Calculated properties

LDA predicts that a (11-20)-oriented CdZnO2 surface (P3m1) (5.1 Å thick film) has an E_vac − E_CBM of 4.73 eV. PBEsol gives the (11-20) surface of Li2AlGa2As (P3m1) (4.3 Å film) an E_vac − E_CBM of 3.55 eV. PBE gives a (100)-oriented Mg5ZnO6 surface (C2/m) (12.7 Å thick film) an E_vac − E_CBM of 1.93 eV. HSE06@PBE gives a (110)-oriented HfSnS4 surface (Imma) (10.2 Å thick film) an E_vac − E_CBM of 4.86 eV. HSEsol predicts that the (100) surface of InGaS2 (Pmn21) (7.6 Å film) has an E_vac − E_CBM of 4.50 eV. PBE predicts that the (11-20) surface of ferroelectric LiTaO3 (R3c) (10.3 Å film) has an E_vac − E_CBM of 3.31 eV. TPSS predicts that a (001)-oriented beta-TaNO surface (P21/c) (10.3 Å thick film) has an E_vac − E_CBM of 4.91 eV. HSE06 predicts that a (010)-oriented TiGeO4 surface (Cmmm) (16.3 Å thick film) has an E_vac − E_CBM of 6.12 eV.